PdAu3Sn6 (P3m1, No. 156) (-2.4% (0001) biaxial strain, out-of-plane dimension fixed) was studied in PBEsol, where its energy relative to the unstrained cell equals 18.27 meV/atom and its mean in-plane stress, positive in tension equals -5.255 GPa.
Within HSE06, In4Ga2P5As (P3m1, No. 156) (under uniaxial strain of +4.5% in the [1-100] direction, other dimensions fixed) is found to have a calculated smallest direct gap of 0.606 eV, an energy relative to the unstrained cell of 18.66 meV/atom and a uniaxial stress, positive in tension of 5.289 GPa.
Sn3S5Te (P3m1) was studied in HSE06 (remark: doubtful: it includes the strain energy of another functional's geometry), where its formation energy equals -0.30 eV per atom.
Cu2AlInO4 (R-3m) was studied in SevenNet-l3i5 (machine-learned potential) (remark: without LO-TO splitting), where its highest zone-center phonon frequency equals 738 cm⁻¹.
Within PBEsol, Sr2Ca2Sb2S (I4/mmm, No. 139) (under +4.5% shear between [001] and [110]) is found to have a mean electron effective mass of 0.24 electron masses.
Within PBEsol, MgCr3VSe8 (R3m, No. 160) (in the unit cell of MgCr3VS8) (remark: doubtful: this method may have relaxed the cell to another structure than the given one) is found to have a calculated band gap of 0.00 eV.
In5AlP4Sb2 (Pm, No. 6) was studied in PET-OMAD-S (machine-learned potential), where its volume equals 27.4 Å³ per atom.
Within PET-OMat-S (machine-learned potential), Cs4Pb4I3Cl9 (Pm, No. 6) (ε_biax = +3% in the (100) plane) is found to have a volume of 40.3 Å³ per atom.